DFT results

AlSc [Pm-3m], freestanding 3.02 nm (111) film, 31 atomic layers, both faces Al-terminated / RPBE on rescaled r2SCAN geometries / Fermi-level DOS per atom 0.471 states/(eV atom)